Simulation summary

Crystal	Case	Theory	Remark	Segregation energy from a substitutional site in bulk Au (negative if bound) [eV]
S at the Σ5 (210)[001] symmetric tilt grain boundary in fcc Au	substituting for Au 1.6 Å from the boundary plane, one solute atom per 0.76 nm²	r2SCAN	this method missed its lab check	-0.56